DFT results

When tetragonal Pt2Si in I4/mmm, No. 139 (no grain boundaries, completely diffuse surface scattering, orientation average) is calculated with RPBE + a Boltzmann size-effect model (remark: not checked against measurements; its bulk resistivity comes from a calculation that missed its lab check), the 295 K resistivity of a 5 nm-thick film is 17.6 μΩ-cm, the 295 K resistivity of a 10 nm-thick film is 11.7 μΩ-cm, the 295 K resistivity of a 20 nm-thick film is 8.46 μΩ-cm and the 295 K resistivity of a 50 nm-thick film is 6.25 μΩ-cm.
We ran optB88-vdW//rev-vdW-DF2 on TaBr5 adsorbed on Al-terminated Al3Ta(110) (remark: the same calculation in rev-vdW-DF2 missed its lab check on binding energies) and found that its harmonic free energy of adsorption at 10 Pa and 200 °C is -0.98 eV, its harmonic free energy of adsorption at 10 Pa and 300 °C is -0.71 eV and its harmonic free energy of adsorption at 10 Pa and 400 °C is -0.44 eV.
When the gas-phase dissociative electron attachment e⁻ + EtPO3H2 → CH3CH2PO2OH + H⁻ (parent molecule: ethylphosphonic acid) is calculated with CCSD(T)//ωB97X-D3(BJ) (remark: not checked against measurements), the reaction threshold energy from thermochemistry at 0 K is 4.19 eV.
When Ir(cyclo[C(CHCH3)CHCHCHCH])/Ir(211) is calculated with rev-vdW-DF2, the minimum Ir(ads)-Ir(surf) bond distance is 2.56 Å, the nearest surface Ir distance from adsorbate C is 2.14 Å, the adsorbate Ir–C bond length is 2.07 Å and the longest C–C bond in the adsorbed species is 1.53 Å.
We ran PBE0-D3(BJ) on the gas-phase reaction GeH2F2 → GeH2F + F and found that its initial-state Ge-F bond length for the ligand that is lost is 1.720 Å, its Wiberg-Mayer bond order to the leaving group (total) is 0.68, its relaxed force constant of the bond that breaks is 458 N/m, its Bader charge of the leaving ligand in the reactant is -0.72 e and its electronic dissociation energy to frozen fragments is 537 kJ/mol.
We ran ωB97M(2)//PBE0-D3(BJ) on the gas-phase reaction GeF(OH)3 → GeF(OH)2 + OH (remark: not checked against measurements) and found that its reaction enthalpy for bond cleavage at 298 K is 440.4 kJ/mol.
We ran r2SCAN+rVV10 on a freestanding (010)-oriented brookite (Pbca) TiO2 film 3 cation layers thick (indices defined for lattice constants 9.2, 5.4, 5.1 Å, nothing adsorbed) (remark: the same calculation in HSE06 missed its lab check; the k-mesh can miss a band edge) and found that its mean bulk-based ionization potential (IP) of the top and bottom surfaces is 7.33 eV.
When CaTiO3 (perovskite, 8 f.u. cell, 3 Sn in place of Ti) (single-domain crystal at 0 K modeled by one zero-stress SQS, strain held fixed, space group P1, pseudocubic lattice constants a ≤ b ≤ c) is calculated with GGA-PBEsol (remark: the same calculation in r2SCAN+rVV10 missed its lab check; seems to include a switch that may be irreversible; the cell is polar, so this may be a frozen ferroelectric's response; r2SCAN+rVV10 overestimates undoped CaTiO3's permittivity), the secant permittivity along b between ±1 MV/cm is 133, the change in b-axis polarization from 0 to 1 MV/cm, for the stiffer sign of the field is 8.30 μC/cm2, the b-axis energy storage density (ESD) at 1 MV/cm in the stiffer sense is 3.02 J/cm³, the field-induced polarization at 1 MV/cm along b in the softer sense is 15.11 μC/cm2 and the stored energy density ∫E dP from 0 to 1 MV/cm along b, on the softer side of the P–E curve is 4.96 J/cm³.
We ran PBEsol + transition-state theory with r2SCAN vibrations on TiSi2 in Fddd (0.2 at.% excess Ti, with a the shortest axis and c the longest) (remark: the same calculation in r2SCAN missed its lab check on diffusion in compounds; leaves out a mechanism that could be faster; a lower path may exist) and found that its local Arrhenius slope −kB ∂ln D/∂(1/T) at 300 °C for net-transport, non-tracer D of Si along c is 2.63 eV, its log10 of the mass-transport (non-tracer) diffusion coefficient of Si along the c axis in cm²/s at 100 °C is -37.0, its log10 of the mass-transport (non-tracer) diffusion coefficient of Si along the c axis in cm²/s at 300 °C is -24.6 and its log10 of the mass-transport (non-tracer) diffusion coefficient of Si along the c axis in cm²/s at 400 °C is -21.2.
When the H-O pair (H_{i}–O_{i}) in c-Si (charge 0, spin 1/2, about Cs symmetry, nucleus: Si with 1 O at 1.65 Å and 3 Si at 2.33 to 2.35 Å, 4.47 Å from the atom with the most spin) is calculated with PBEsol on HSE06 geometries (remark: this charge is never the stable one; probably depends on the cell's size; the isotropic part lacks core polarization), the A_iso(²⁹Si) is -20.8 MHz and the anisotropic ²⁹Si hyperfine constant b (A∥ = a + 2b) is -0.70 MHz.
When a Fe-on-Ga substitution in hexagonal GaN (total spin moment of 5 μB in the 0 charge state and 4 μB in the -1 charge state) is calculated with r²SCAN (remark: one charge would lose its carrier to a band; this level is far from its measurements; this method missed its lab check), the (0/-1) CTL above the VBM is 2.48 eV and the (0/-1) CTL below the CBM is -0.11 eV. Measurements on GaN (P63mc) find a defect level below the conduction band of 0.58 eV (for Fe, acceptor, Ga site, electron trap E3, DLTS) and a defect level below the conduction band of 0.58 eV (for Fe, acceptor, Ga site, trap E3, DLTS activation energy).
When the reaction NH2* + O* → NH* + OH* on Ni/Si-terminated NiSi(111) is calculated with harmonic transition-state theory on RPBE//rev-vdW-DF2 (remark: no saddle was found on the path), the log10 of the forward reaction rate per site in s⁻¹ at unit coverages and 200 °C is 5.2, the log10 of the forward reaction rate per site in s⁻¹ at unit coverages and 300 °C is 6.4, the log10 of the forward reaction rate per site in s⁻¹ at unit coverages and 400 °C is 7.2 and the log10 kb (s⁻¹ per site, unit coverages) at 300 °C is 9.1.